{"compound": "TiSi2", "space_group": "Cmcm", "system": "N_i diffusion", "method": "PBEsol on rescaled r2SCAN geometries", "remark": "not checked against measurements; an unconverged hop may be higher", "migration energy for three-dimensional diffusion excluding zero-point energy [eV]": 1.48, "3D diffusion barrier with r2SCAN zero-point correction [eV]": 1.45}
{"compound": "CoSi", "space_group": "P213", "system": "He_i diffusion", "method": "r2SCAN meta-GGA", "remark": "not checked against measurements", "migration energy for three-dimensional diffusion excluding zero-point energy [eV]": 0.27, "ZPE-corrected migration barrier for 3D diffusion [eV]": 0.25}
{"compound": "HfN", "space_group": "Fm-3m", "system": "P_i diffusion, at the energy minimum P displaces one N atom and sits on its lattice site", "method": "PBEsol on rescaled r2SCAN geometries", "remark": "not checked against measurements; the small cell strains the interstitial, raising its energy; the small cell strains the saddle, raising its energy", "migration energy for three-dimensional diffusion excluding zero-point energy [eV]": 2.99, "3D diffusion barrier with r2SCAN zero-point correction [eV]": 2.96}
{"compound": "RuSi", "space_group": "Pm-3m", "system": "Ar migration by the interstitial mechanism, at rest Ar takes a site of Si and pushes that atom out", "method": "RPBE on rescaled r2SCAN geometries", "remark": "not checked against measurements; the small cell strains the interstitial, raising its energy; the small cell strains the saddle, raising its energy", "migration energy for three-dimensional diffusion excluding zero-point energy [eV]": 1.50, "3D diffusion barrier with r2SCAN zero-point correction [eV]": 1.48}
{"compound": "V2N", "space_group": "P-31m", "system": "F_i diffusion", "method": "r2SCAN meta-GGA", "remark": "not checked against measurements; reaching this path from the most stable site may cost more", "migration energy for three-dimensional diffusion excluding zero-point energy [eV]": 2.07, "ZPE-corrected migration barrier for 3D diffusion [eV]": 2.10}
{"compound": "HfB2", "space_group": "P6/mmm", "system": "C_i diffusion", "method": "r2SCAN+rVV10 on rescaled r2SCAN geometries", "remark": "not checked against measurements", "migration energy for three-dimensional diffusion excluding zero-point energy [eV]": 2.17, "3D diffusion barrier with r2SCAN zero-point correction [eV]": 2.12}